r²SCAN predicts that the crystalline AgTi/amorphous hafnium silicate interface, with 7 O/nm² at the interface (remark: a learned potential made the glass) has a work function of the parted electrode of 4.397 eV and a unrelaxed work of separation of 2.543 J/m².
r2SCAN+rVV10 gives palladium(001) on lanthanum aluminate (11−20) (remark: this method failed a lab check: a work of adhesion's change between two substrates) a work of separation of 1.37 J/m², a work of adhesion (at most twice the metal's surface energy) of 1.37 J/m² and a contact angle of 110 degrees.